compound	case	functional	remark	1σ scatter in ΔEB(O 1s) over 8 sites [eV]
a-InGaZnO4 (low density, 5.53 g/cc)	hydroxyl's O at an O vacancy holding two H (charge +2)	HSE06 ΔSCF on r2SCAN geometries	a learned potential made the glass; some sites include a lasting rearrangement of the glass	0.39